Simulation summary

rutile (titanium(IV) oxide), Co-on-Ti substitution, total spin moment of 2 μB in the +1 charge state and 1 μB in the 0 charge state / r2SCAN (remark: one charge is never the lowest (negative U); the same atoms are lower as another defect; one charge would lose its carrier to a band; depends on the cell's size; such barriers missed their lab check, and real ones can be far lower) / classical capture barrier from the configuration-coordinate curves (electron capture at charge +1): 1.20 eV
wurtzite AlN (P63mc), interstitial N, net spin 2 μB at charge +1 and 1 μB at charge 0 / DD-r²SCAN (remark: such barriers missed their lab check, and real ones can be far lower) / classical capture barrier from the configuration-coordinate curves (hole capture at charge 0): 0.49 eV / Marcus capture barrier (hole capture at charge 0): 0.39 eV